Computed values

nitrous oxide (N₂O) (space group No. 62) was studied in r²SCAN+D4, where its calculated lowest direct band-gap energy E_dir equals 6.535 eV.